DFT results

## SiGe in Imm2
HSE06 results
calculated lowest direct bandgap: 1.016 eV

## In2GaAlS5O in Cm, -3.6% uniaxial strain along [010], other dimensions held
PBEsol results
average electron effective mass: 0.19 mₑ

## PtAl₂ in I4/mcm
PET-OMat-S (machine-learned potential) results
elastic stiffness c44: 21.86 GPa
Poisson's ratio (Voigt–Reuss–Hill average): 0.394
polycrystalline longitudinal elastic wave velocity vl: 4.629 km s⁻¹
speed of sound (shear waves, polycrystal): 1.935 km s⁻¹
Debye temperature derived from elastic moduli: 256.5 K

## Hf₃Nb₂O₁₀ in I4/mmm, +1.2% biaxial strain in the (001) plane
PET-MAD-S 1.6 (machine-learned potential) results
E(ε) − E(0): 5.959 meV/atom
average in-plane stress (tensile positive): 7.405 GPa